## surface-bound C<sub>2</sub>H<sub>6</sub> on silicon-terminated tetragonal MoSi<sub>2</sub>(112)
detailed balance with unit sticking on rev-vdW-DF2 results
remark: this method missed its lab check on binding energies
log10 of the desorption rate constant in s⁻¹ at 200 °C: 11.8
log10 of the desorption rate constant in s⁻¹ at 300 °C: 12.0
log10 of the desorption rate constant in s⁻¹ at 400 °C: 12.2

## amorphous In-Ga-Zn-O (In:Ga:Zn = 1:1:2), O atom (bonded to 2 In, 1 Ga and 1 Zn at 1.94 to 2.23 Å), defect-free, quenched sample 2
HSE06 on r2SCAN geometries results
remark: such values missed their lab check; a learned potential made the glass
nuclear quadrupole coupling constant C_Q of ¹⁷O: 3.32 MHz

## HF + Ti(OH)<sub>3</sub>(OTiF(OH)<sub>2</sub>) → TiF<sub>2</sub>(OH)<sub>2</sub> + Ti(OH)<sub>4</sub> (in water), undissociated molecules at 1 mol/L in pure water, no explicit solvent
DLPNO-CCSD(T)/CBS//B3LYP-D4 plus ωB97M-V/SMD solvation results
remark: checked against only a few measurements; the continuum hydrates HF too weakly
Δ<sub>r</sub>G(25 °C): -23.3 kJ/mol

## gaseous Hf(tBu)Cl3, name: (tert-butyl)trichlorohafnium
PBE0-D3(BJ)//ωB97X-D3(BJ) results
remark: not checked against measurements
VIE: 8.84 eV
IE_ad: 8.04 eV
vertical electron affinity EA_v: 0.20 eV
adiabatic electron affinity (AEA): 0.72 eV
vertical electron detachment energy of the anion: 1.75 eV

## the reaction SiH2F* → SiH2* + F* on Ni/Si-terminated NiSi(111)
r2SCAN+rVV10//rev-vdW-DF2 results
remark: the same calculation in rev-vdW-DF2 missed its lab check
activation barrier relative to the adsorbed reactant: 0.54 eV

## melt-quenched amorphous InGaZnO<sub>4</sub> (quench rate 270 K/ps), Ga atom (bonded to 5 O; to 4 O without the defect; 3.52 Å from the defect) at an O vacancy holding two H (charge 0; as two H on metals; the missing O was bonded to 2 In and 2 Zn; nearest metals Zn at 1.8 Å, Zn at 2.0 Å, In at 2.2 Å, Ga at 3.4 Å and Ga at 3.5 Å)
LAK on r2SCAN geometries results
remark: such values missed their lab check; a learned potential made the glass; includes a lasting rearrangement of the glass; the sign means little, as η is near 1
⁷¹Ga QCC (C_Q): -14.1 MHz

## wurtzite AlN with Ca on 33.3% of the cation sites and V on 16.7% of the cation sites, stress-free, one quasi-random Al24Ca16V8N48 cell
LDA results
remark: the same calculation in HSE06 missed its lab check
computed band gap (counting any defect levels): 0.72 eV

## amorphous In-Ga-Zn oxide (In:Ga:Zn = 2:1:1), O atom (bonded to 2 In, 1 Ga and 1 Zn at 1.93 to 2.16 Å), defect-free, quenched sample 5
LAK on r2SCAN geometries results
remark: such values missed their lab check; a learned potential made the glass
nuclear quadrupole coupling constant C_Q of ¹⁷O: 1.59 MHz

## AlN(0001), with NH2 on three in four of the top Al atoms and NH3 on the rest, reaction N-H* + HfCp(OMe)3 → N-Hf(C5H5)(OMe)2* + MeOH (HfCp(OMe)3 = (cyclopentadienyl)trimethoxohafnium), 1.00 nm² cell
HSE06-D3(BJ)//r2SCAN+rVV10 results
remark: r2SCAN+rVV10 missed its lab check on barriers; a lower path may exist; the polar slab has an unscreened field
activation barrier from the adsorbed state: 1.25 eV
apparent activation energy relative to the separated reactants: 0.46 eV

## a Si dangling bond (backed by three C) near the interface of SiO2 on 4H-SiC(1-100), 0.2 Å into the 4H-SiC from interface 1, total charge 0, reaction: Si• + H2 → Si-H + H
HSE06 results
remark: one path at one site in one model; the end was held apart, and is no minimum; a doubtful saddle; no saddle lies above both ends; this method missed its lab check
energy of the transition state relative to the final state: 0.00 eV

## the asymmetric 41.0° grain boundary (1 -11 7)/(3 -3 1) (Σ57) in fluorite CoSi2
r²SCAN results
remark: not checked against measurements
GBE: 1.22 J m⁻²

## decomposition IrH(PF<sub>3</sub>)<sub>4</sub>* → Ir(PF<sub>3</sub>)<sub>4</sub>* + H* over Si-terminated IrSi(011), indexed with b < a < c
harmonic transition-state theory on rev-vdW-DF2 results
remark: this method missed its lab check on barriers; the barrier may be too low, as DFT didn't follow the whole path
decadic logarithm of the forward rate coefficient in s⁻¹ at 200 °C: 10.6
decadic logarithm of the forward rate coefficient in s⁻¹ at 300 °C: 11.0
decadic logarithm of the forward rate coefficient in s⁻¹ at 400 °C: 11.3
base-10 logarithm of the per-site reverse rate constant in s⁻¹ at 300 °C and unit coverages: 6.8
log10 of the reaction probability per incident gas molecule at 300 °C: -0.5